Computed values

| formula | system | theory | remark | result |
|---|---|---|---|---|
| reduced-density amorphous InGaZnO4 (ρ = 5.24 g cm⁻³) | O atom (bonded to 1 In and 3 Zn; 2.96 Å from the defect) at an O vacancy holding one H (charge +1; as H on metal; the missing O was bonded to 1 Ga and 2 Zn; nearest metals Ga at 1.9 Å, Zn at 2.1 Å, Zn at 2.2 Å, Zn at 3.0 Å and Ga at 3.0 Å) | LAK on r²SCAN geometries | such values missed their lab check; a learned potential made the glass; includes a lasting rearrangement of the glass | ¹⁷O quadrupolar coupling constant C_Q 1.84 MHz |
| amorphous In-Ga-Zn oxide (In:Ga:Zn = 1:3:6) | O atom (bonded to 4 Zn; 3.02 Å from the defect) at an O vacancy holding one H (charge -1; as H on metal; the missing O was bonded to 1 In, 1 Ga and 2 Zn; nearest metals Ga at 1.9 Å, Zn at 2.0 Å, Zn at 2.3 Å, In at 2.9 Å and Zn at 3.5 Å) | r2SCAN | such values missed their lab check; a learned potential made the glass; it may ionize in a larger cell; metals trap two of the electrons, and in HSE06 such forms are almost never as stable as charge +1 | ¹⁷O quadrupolar coupling constant C_Q 1.51 MHz; quadrupole asymmetry parameter η 0.65 |